Task: estimate the WC result for a (001)-oriented face-centered cubic Rh surface (thickness t = 11.5 Å).
Answer: near-Fermi-level density of states (DOS, window half-width ≈ 0.2 eV) 1.512 states/eV per atom

Q: What does r²SCAN give for the (100) surface of Pd2GeSi [Pmn21] (6.9 Å film)?
A: The near-Fermi-level density of states (DOS, window half-width ≈ 0.2 eV) is 0.335 states/eV per atom.

Q: What does r²SCAN give for a (101̄1)-oriented mitrofanovite Pt₃Te₄ surface (thickness t = 10.4 Å)?
A: The near-Fermi-level density of states (DOS, window half-width ≈ 0.2 eV) is 0.494 states/eV per atom.

Q: What does GGA-PBEsol give for a (112̄0)-oriented C1 O1 Ti2 surface [R3̄m] (thickness t = 9.0 Å)?
A: The near-Fermi-level density of states (DOS, window half-width ≈ 0.2 eV) is 0.353 states/eV per atom.

Q: What does rev-vdW-DF2 give for a (001) film of Cu2Sb (about 12 Å thick, with Pb for the outermost Sb)?
A: The near-Fermi-level density of states (DOS, window half-width ≈ 0.2 eV) is 0.402 states/eV per atom.

Q: What does GGA-PBEsol give for a (111)-oriented Ta surface [Im3̄m] (thickness t = 6.6 Å)?
A: The near-Fermi-level density of states (DOS, window half-width ≈ 0.2 eV) is 1.147 states/eV per atom.

Q: What does DFT-LDA give for Co1 Ni1 O4 [P2/m]?
A: The near-Fermi-level density of states (DOS, window half-width ≈ 0.2 eV) is 0.567 states/eV per atom, the spin polarization around the Fermi energy is -56.10 % and the largest local magnetic moment (spin contribution) is 0.664 μ_B.

Q: What does GGA-PBE give for Cr2AlAs [P21] (remark: doubtful)?
A: The near-Fermi-level density of states (DOS, window half-width ≈ 0.2 eV) is 0.777 states/eV per atom, the spin polarization around the Fermi energy is 12.26 % and the largest local magnetic moment (spin contribution) is 1.797 μ_B.